[optB88-vdW//rev-vdW-DF2] reaction Ti(N(CH3)2)4(g) + 2 SiH4(g) → TiSi2(s) + 4 CH3NCH2(g) + 6 H2(g) (remark: this method missed its lab check, putting depositions too far uphill): reaction energy from total electronic energies = 5.04 eV, ΔrG at 200 °C, pi = 1 bar for every gas = -0.04 eV, ΔrG at 300 °C, pi = 1 bar for every gas = -0.94 eV, ΔrG at 400 °C, pi = 1 bar for every gas = -1.85 eV
[RPBE//rev-vdW-DF2] reaction Ru(acac)3(g) + 3/4 AlH3(N(CH3)3)(g) → Ru(s) + 3/4 AlH3(g) + Hacac(g) + 19/4 C2H4(g) + 2 CO2(g) + 3/4 HCN(g), Hacac: acetylacetone (enol), acac: acetylacetonate (remark: this method missed its lab check, putting depositions too far uphill): reaction energy from total electronic energies = 2.55 eV, ΔrG at 200 °C, pi = 1 bar for every gas = -3.75 eV, ΔrG at 300 °C, pi = 1 bar for every gas = -4.93 eV, ΔrG at 400 °C, pi = 1 bar for every gas = -6.09 eV
[r²SCAN+rVV10//rev-vdW-DF2] the reaction Co(iPr-dad)2(g) + AlI3(g) + 2 H2(g) → CoAl(s) + 4 C2H4(g) + 4 HCN(g) + 3/2 I2(g) + 4 CH4(g), iPr-dad: 1,4-diisopropyl-1,4-diazabutadiene (remark: this method missed its lab check, putting depositions too far uphill): reaction energy from total electronic energies = 8.86 eV, ΔrG at 200 °C, pi = 1 bar for every gas = 0.98 eV, ΔrG at 300 °C, pi = 1 bar for every gas = -0.53 eV, ΔrG at 400 °C, pi = 1 bar for every gas = -2.02 eV
[optB88-vdW//rev-vdW-DF2] reaction Co(CO)3(NO)(g) + Si2H6(g) → CoSi2(s) + 3 CO(g) + 3 H2(g) + NO(g) (remark: this method missed its lab check, putting depositions too far uphill): reaction energy from total electronic energies = 2.16 eV, ΔrG at 200 °C, pi = 1 bar for every gas = -1.01 eV, ΔrG at 300 °C, pi = 1 bar for every gas = -1.61 eV, ΔrG at 400 °C, pi = 1 bar for every gas = -2.20 eV
[optB88-vdW//rev-vdW-DF2] reaction WCl5(g) + 9 SiH3Cl(g) → WSi2(s) + 7 SiCl2(g) + 27/2 H2(g) (remark: this method missed its lab check, putting depositions too far uphill): reaction energy from total electronic energies = 5.46 eV, ΔrG at 200 °C, pi = 1 bar for every gas = -1.39 eV, ΔrG at 300 °C, pi = 1 bar for every gas = -2.65 eV, ΔrG at 400 °C, pi = 1 bar for every gas = -3.93 eV
[RPBE//rev-vdW-DF2] reaction 2 MoOCl4(g) + 7 SiH2I2(g) → MoSi2(s) + MoO2Cl2(g) + 3/2 SiCl4(g) + 7/2 SiI4(g) + 7 H2(g) (remark: this method missed its lab check, putting depositions too far uphill): reaction energy from total electronic energies = -4.45 eV, ΔrG at 200 °C, pi = 1 bar for every gas = -5.96 eV, ΔrG at 300 °C, pi = 1 bar for every gas = -6.23 eV, ΔrG at 400 °C, pi = 1 bar for every gas = -6.51 eV
[RPBE//rev-vdW-DF2] reaction 5/8 WSi2(s) + WCl5(g) → 13/8 W(s) + 5/4 SiCl4(g) (remark: this method missed its lab check, putting depositions too far uphill): reaction energy from total electronic energies = -2.33 eV, ΔrG at 200 °C, pi = 1 bar for every gas = -2.37 eV, ΔrG at 300 °C, pi = 1 bar for every gas = -2.37 eV, ΔrG at 400 °C, pi = 1 bar for every gas = -2.38 eV
[r²SCAN+rVV10//rev-vdW-DF2] reaction MoHCp(CO)3(g) + 5 H2O(g) → Mo(s) + 8 CO(g) + 8 H2(g) (remark: this method missed its lab check, putting depositions too far uphill): reaction energy from total electronic energies = 11.66 eV, ΔrG at 200 °C, pi = 1 bar for every gas = 3.46 eV, ΔrG at 300 °C, pi = 1 bar for every gas = 2.12 eV, ΔrG at 400 °C, pi = 1 bar for every gas = 0.77 eV